{"compound": "Ac2Ag3Al5", "space_group": "P4mm", "method": "DFT-r2SCAN", "r2SCAN electron-phonon resistivity at 300 K in the lowest-resistivity direction [μΩ cm]": 21.60, "ratio of the largest to the smallest principal resistivity calculated with r2SCAN": 1.85, "electrical resistivity due to phonon scattering at 77 K, calculated with Ziman's formula and the r2SCAN functional [μΩ cm]": 4.69, "r2SCAN phonon-limited TCR at 300 K [% per K]": 0.356, "r2SCAN Drude scattering time τ at 300 K [fs]": 9.7, "unscreened plasma frequency ωp from the r²SCAN functional [eV]": 4.45}
{"compound": "Sc5Co2", "space_group": "C2/c", "method": "DFT-r2SCAN", "r2SCAN electron-phonon resistivity at 300 K in the lowest-resistivity direction [μΩ cm]": 286.34}
{"compound": "Tb2GeH3", "space_group": "Cmcm", "method": "DFT-r2SCAN", "r2SCAN electron-phonon resistivity at 300 K in the lowest-resistivity direction [μΩ cm]": 18.69, "ratio of the largest to the smallest principal resistivity calculated with r2SCAN": 7.31, "electrical resistivity due to phonon scattering at 77 K, calculated with Ziman's formula and the r2SCAN functional [μΩ cm]": 5.84, "phonon-limited TCR at 300 K [% per K]": 0.408, "r2SCAN Drude scattering time τ at 300 K [fs]": 11.6, "unscreened plasma frequency ωp from the r²SCAN functional [eV]": 3.41}
{"compound": "SrCuZnAl3", "space_group": "P-6m2", "method": "DFT-r2SCAN", "r2SCAN electron-phonon resistivity at 300 K in the lowest-resistivity direction [μΩ cm]": 9.51, "ratio of the largest to the smallest principal resistivity calculated with r2SCAN": 1.25, "electrical resistivity due to phonon scattering at 77 K, calculated with Ziman's formula and the r2SCAN functional [μΩ cm]": 1.52, "r2SCAN phonon-limited TCR at 300 K [% per K]": 0.376, "r2SCAN Drude scattering time τ at 300 K [fs]": 16.1, "unscreened plasma frequency ωp from the r²SCAN functional [eV]": 5.27}
{"compound": "Hf4CN3", "space_group": "I4/mmm", "method": "DFT-r2SCAN", "r2SCAN electron-phonon resistivity at 300 K in the lowest-resistivity direction [μΩ cm]": 11.49, "ratio of the largest to the smallest principal resistivity calculated with r2SCAN": 2.08, "electrical resistivity due to phonon scattering at 77 K, calculated with Ziman's formula and the r2SCAN functional [μΩ cm]": 1.61, "r2SCAN phonon-limited TCR at 300 K [% per K]": 0.432, "r2SCAN Drude scattering time τ at 300 K [fs]": 7.0, "unscreened plasma frequency ωp from the r²SCAN functional [eV]": 7.08}
{"compound": "V3C2H", "space_group": "R-3m", "method": "DFT-r2SCAN", "r2SCAN electron-phonon resistivity at 300 K in the lowest-resistivity direction [μΩ cm]": 18.16, "ratio of the largest to the smallest principal resistivity calculated with r2SCAN": 1.25, "electrical resistivity due to phonon scattering at 77 K, calculated with Ziman's formula and the r2SCAN functional [μΩ cm]": 1.17, "r2SCAN phonon-limited TCR at 300 K [% per K]": 0.473, "r2SCAN Drude scattering time τ at 300 K [fs]": 7.4, "unscreened plasma frequency ωp from the r²SCAN functional [eV]": 5.62}
{"compound": "BaWRe2N6", "space_group": "Amm2", "method": "DFT-r2SCAN", "r2SCAN electron-phonon resistivity at 300 K in the lowest-resistivity direction [μΩ cm]": 108.68, "ratio of the largest to the smallest principal resistivity calculated with r2SCAN": 1.60, "electrical resistivity due to phonon scattering at 77 K, calculated with Ziman's formula and the r2SCAN functional [μΩ cm]": 16.47, "r2SCAN phonon-limited TCR at 300 K [% per K]": 0.447, "r2SCAN Drude scattering time τ at 300 K [fs]": 6.7, "unscreened plasma frequency ωp from the r²SCAN functional [eV]": 2.26}
{"compound": "half-Heusler LiAuSb", "method": "DFT-r2SCAN", "r2SCAN electron-phonon resistivity at 300 K in the lowest-resistivity direction [μΩ cm]": 44.32}
{"compound": "TiNb2Cu", "space_group": "P4/nmm", "method": "DFT-r2SCAN", "r2SCAN electron-phonon resistivity at 300 K in the lowest-resistivity direction [μΩ cm]": 36.35, "ratio of the largest to the smallest principal resistivity calculated with r2SCAN": 4.00, "electrical resistivity due to phonon scattering at 77 K, calculated with Ziman's formula and the r2SCAN functional [μΩ cm]": 7.99, "r2SCAN phonon-limited TCR at 300 K [% per K]": 0.359, "r2SCAN Drude scattering time τ at 300 K [fs]": 3.6, "unscreened plasma frequency ωp from the r²SCAN functional [eV]": 5.26}
{"compound": "ScPd5As", "space_group": "P4/mmm", "method": "DFT-r2SCAN", "r2SCAN electron-phonon resistivity at 300 K in the lowest-resistivity direction [μΩ cm]": 12.18, "ratio of the largest to the smallest principal resistivity calculated with r2SCAN": 1.79, "electrical resistivity due to phonon scattering at 77 K, calculated with Ziman's formula and the r2SCAN functional [μΩ cm]": 2.90, "r2SCAN phonon-limited TCR at 300 K [% per K]": 0.358, "r2SCAN Drude scattering time τ at 300 K [fs]": 30.0, "unscreened plasma frequency ωp from the r²SCAN functional [eV]": 3.08}
{"compound": "AlB2-type HfB2", "space_group": "P6/mmm", "method": "DFT-r2SCAN", "r2SCAN electron-phonon resistivity at 300 K in the lowest-resistivity direction [μΩ cm]": 4.79, "ratio of the largest to the smallest principal resistivity calculated with r2SCAN": 1.22, "electrical resistivity due to phonon scattering at 77 K, calculated with Ziman's formula and the r2SCAN functional [μΩ cm]": 0.42, "r2SCAN phonon-limited TCR at 300 K [% per K]": 0.500, "r2SCAN Drude scattering time τ at 300 K [fs]": 41.3, "unscreened plasma frequency ωp from the r²SCAN functional [eV]": 4.82}
{"compound": "Sc2O", "space_group": "I41/amd", "method": "DFT-r2SCAN", "r2SCAN electron-phonon resistivity at 300 K in the lowest-resistivity direction [μΩ cm]": 39.81, "ratio of the largest to the smallest principal resistivity calculated with r2SCAN": 1.59, "Ziman resistivity ρe-ph at T = 77 K [μΩ cm]": 4.83, "r2SCAN phonon-limited TCR at 300 K [% per K]": 0.412, "r2SCAN Drude scattering time τ at 300 K [fs]": 13.8, "unscreened plasma frequency ωp from the r²SCAN functional [eV]": 2.59}
{"compound": "Mg2Ni9Ge7", "space_group": "P-3m1", "method": "DFT-r2SCAN", "r2SCAN electron-phonon resistivity at 300 K in the lowest-resistivity direction [μΩ cm]": 11.89, "ratio of the largest to the smallest principal resistivity calculated with r2SCAN": 4.41, "electrical resistivity due to phonon scattering at 77 K, calculated with Ziman's formula and the r2SCAN functional [μΩ cm]": 4.27, "r2SCAN phonon-limited TCR at 300 K [% per K]": 0.357, "r2SCAN Drude scattering time τ at 300 K [fs]": 10.9, "unscreened plasma frequency ωp from the r²SCAN functional [eV]": 4.27}
{"compound": "Sc6GeSe5", "space_group": "C2/m", "method": "DFT-r2SCAN", "r2SCAN electron-phonon resistivity at 300 K in the lowest-resistivity direction [μΩ cm]": 27.55}
{"compound": "HfTi4B4C3", "space_group": "P-3m1", "method": "DFT-r2SCAN", "r2SCAN electron-phonon resistivity at 300 K in the lowest-resistivity direction [μΩ cm]": 8.35, "ratio of the largest to the smallest principal resistivity calculated with r2SCAN": 1.09, "electrical resistivity due to phonon scattering at 77 K, calculated with Ziman's formula and the r2SCAN functional [μΩ cm]": 0.32, "r2SCAN phonon-limited TCR at 300 K [% per K]": 0.550, "r2SCAN Drude scattering time τ at 300 K [fs]": 39.7, "unscreened plasma frequency ωp from the r²SCAN functional [eV]": 3.74}
{"compound": "LiAg2Sb", "space_group": "I4/mmm", "method": "DFT-r2SCAN", "r2SCAN electron-phonon resistivity at 300 K in the lowest-resistivity direction [μΩ cm]": 24.00, "ratio of the largest to the smallest principal resistivity calculated with r2SCAN": 1.50, "electrical resistivity due to phonon scattering at 77 K, calculated with Ziman's formula and the r2SCAN functional [μΩ cm]": 6.45, "r2SCAN phonon-limited TCR at 300 K [% per K]": 0.346, "r2SCAN Drude scattering time τ at 300 K [fs]": 9.5, "unscreened plasma frequency ωp from the r²SCAN functional [eV]": 4.08}
{"compound": "Ti3BeB4C", "space_group": "P-6m2", "method": "DFT-r2SCAN", "r2SCAN electron-phonon resistivity at 300 K in the lowest-resistivity direction [μΩ cm]": 9.58, "ratio of the largest to the smallest principal resistivity calculated with r2SCAN": 1.30, "Ziman resistivity ρe-ph at T = 77 K [μΩ cm]": 0.31, "r2SCAN phonon-limited TCR at 300 K [% per K]": 0.531, "r2SCAN Drude scattering time τ at 300 K [fs]": 47.7, "unscreened plasma frequency ωp from the r²SCAN functional [eV]": 3.14}
{"compound": "BaPt3Si", "space_group": "P4mm", "method": "DFT-r2SCAN", "r2SCAN electron-phonon resistivity at 300 K in the lowest-resistivity direction [μΩ cm]": 12.40, "ratio of the largest to the smallest principal resistivity calculated with r2SCAN": 1.22, "electrical resistivity due to phonon scattering at 77 K, calculated with Ziman's formula and the r2SCAN functional [μΩ cm]": 2.76, "r2SCAN phonon-limited TCR at 300 K [% per K]": 0.357, "r2SCAN Drude scattering time τ at 300 K [fs]": 30.5, "unscreened plasma frequency ωp from the r²SCAN functional [eV]": 3.37}
{"compound": "Ti5B4C3", "space_group": "Cmmm", "method": "DFT-r2SCAN", "r2SCAN electron-phonon resistivity at 300 K in the lowest-resistivity direction [μΩ cm]": 18.71}
{"compound": "Y4InS3", "space_group": "Pm-3m", "method": "DFT-r2SCAN", "r2SCAN electron-phonon resistivity at 300 K in the lowest-resistivity direction [μΩ cm]": 29.80, "ratio of the largest to the smallest principal resistivity calculated with r2SCAN": 1.00, "electrical resistivity due to phonon scattering at 77 K, calculated with Ziman's formula and the r2SCAN functional [μΩ cm]": 4.89, "r2SCAN phonon-limited TCR at 300 K [% per K]": 0.360, "r2SCAN Drude scattering time τ at 300 K [fs]": 15.2, "unscreened plasma frequency ωp from the r²SCAN functional [eV]": 3.29}
{"compound": "HfTi5O6", "space_group": "P-62m", "method": "DFT-r2SCAN", "r2SCAN electron-phonon resistivity at 300 K in the lowest-resistivity direction [μΩ cm]": 30.83, "ratio of the largest to the smallest principal resistivity calculated with r2SCAN": 1.01, "electrical resistivity due to phonon scattering at 77 K, calculated with Ziman's formula and the r2SCAN functional [μΩ cm]": 2.40, "r2SCAN phonon-limited TCR at 300 K [% per K]": 0.445, "r2SCAN Drude scattering time τ at 300 K [fs]": 55.0, "unscreened plasma frequency ωp from the r²SCAN functional [eV]": 1.70}
{"compound": "Hf3Be4C5", "space_group": "R-3m", "method": "DFT-r2SCAN", "r2SCAN electron-phonon resistivity at 300 K in the lowest-resistivity direction [μΩ cm]": 15.48, "ratio of the largest to the smallest principal resistivity calculated with r2SCAN": 1.88, "electrical resistivity due to phonon scattering at 77 K, calculated with Ziman's formula and the r2SCAN functional [μΩ cm]": 1.26, "phonon-limited TCR at 300 K [% per K]": 0.526, "r2SCAN Drude scattering time τ at 300 K [fs]": 27.0, "unscreened plasma frequency ωp from the r²SCAN functional [eV]": 3.14}
{"compound": "Ge4Te5", "space_group": "P-3m1", "method": "DFT-r2SCAN", "r2SCAN electron-phonon resistivity at 300 K in the lowest-resistivity direction [μΩ cm]": 60.10, "ratio of the largest to the smallest principal resistivity calculated with r2SCAN": 8.34, "electrical resistivity due to phonon scattering at 77 K, calculated with Ziman's formula and the r2SCAN functional [μΩ cm]": 18.54, "r2SCAN phonon-limited TCR at 300 K [% per K]": 0.342, "r2SCAN Drude scattering time τ at 300 K [fs]": 7.0, "unscreened plasma frequency ωp from the r²SCAN functional [eV]": 2.87}
{"compound": "V2CH2", "space_group": "P-3m1", "method": "DFT-r2SCAN", "r2SCAN electron-phonon resistivity at 300 K in the lowest-resistivity direction [μΩ cm]": 11.15, "ratio of the largest to the smallest principal resistivity calculated with r2SCAN": 1.19, "electrical resistivity due to phonon scattering at 77 K, calculated with Ziman's formula and the r2SCAN functional [μΩ cm]": 0.71, "r2SCAN phonon-limited TCR at 300 K [% per K]": 0.468, "r2SCAN Drude scattering time τ at 300 K [fs]": 11.4, "unscreened plasma frequency ωp from the r²SCAN functional [eV]": 5.87}